First-principles data

| crystal | symmetry | case | functional | remark | result |
|---|---|---|---|---|---|
| 4H-SiC | - | C–C defect pair (C_Si–C_i), 4H polytype, charge +1, spin 1/2, on the quasi-cubic site of Si, about Cs symmetry, nucleus: C with 4 Si at 1.88 to 1.89 Å, 4.24 Å from the atom with the most spin, mean of 2 alike | r2SCAN on HSE06 geometries | - | net spin on the atom (in its Voronoi cell) 0.014 electrons |
| monoclinic HfO2 | P21/c | C on O's site next to Ti on Hf's site, charge +1, spin 1/2, on the O site with 3 Hf at a mean 2.08 Å, about C1 symmetry, nucleus: Hf with 7 O at 2.02 to 2.34 Å, 3.12 Å from the atom with the most spin | HSE06 hybrid DFT | this charge is never the stable one | net spin on the atom (in its Voronoi cell) 0.014 electrons; net s spin on the atom (in its PAW sphere) 0.001 electrons; net p spin on the atom (in its PAW sphere) 0.001 electrons; net d spin on the atom (in its PAW sphere) 0.012 electrons |